Computed values

The (110) surface of EuNbO3 (space group Imma) (ending in half a plane of Nb over O) was studied in DFT (r2SCAN), where its E_surf equals 1.33 J/m^2.
Within r2SCAN+rVV10 with HSE06 band edges, the S(W) defect in 2H-WS2 (Δμ at the growth limit of lowest defect ΔH_f) is found to have a defect formation energy E^f for a mid-gap Fermi level of 3.45 eV.